{"formula": "single H trapped at an O vacancy in amorphous In–Al–O with an In:Al cation ratio of 2:1", "case": "per-site values, averaged", "xc": "HISS", "remark": "a learned potential made the glass; not checked against measurements", "energy of reaction per H for incorporation of H from H2 gas into the vacancy, q = 0 before and +1 after filling, EF at CBM (negative = exothermic) [eV]": -0.17, "energy of reaction per H for incorporation of H from H2 gas into the vacancy, q = +2 before and +1 after filling, EF at CBM (negative = exothermic) [eV]": -0.56}